Computed values

When B2 W₀.₅Mo₀.₅ (6 GPa) is calculated with DFT (PBE) (remark: doubtful: it includes the strain energy of another functional's geometry), the relative enthalpy ΔH (vs. CuPt-type) is -418.6 meV per atom.